Calculated properties

compound & symmetry & method & CIE L* & CIE a* & colour coordinate b* & chroma (C*ab) \\
\hline
EuINiO₆ & P312 & r2SCAN & 42 & 1 & -4 & 4 \\
Au₄MnPd₄ & I4/mmm & r2SCAN & 79 & 1 & 2 & 2 \\
PtSc₆Se₅ & C2/m & r2SCAN & 64 & -1 & 11 & 11 \\
GeS₃Sc₄ & I4/mmm & r2SCAN & 65 & -3 & 1 & 3 \\